Ir2PdSi2 [P4/mbm], (100) surface, 17.5 Å film | hybrid DFT (HSE06) | calculated E_g 0.00 eV
tetragonal Ti5Rh4Pt [P4/mmm, no. 123] | HISS | calculated E_g 0.00 eV
TaOsSb, (110) film, about 13 Å thick (on the ordered crystal's own axes), with As for the outermost Sb | BLYP | calculated E_g 0.00 eV
trigonal MnFe2Ni(11-20) surface [P3m1, no. 156], t_film = 3.7 Å | PBEsol+DMFT | calculated E_g 0.00 eV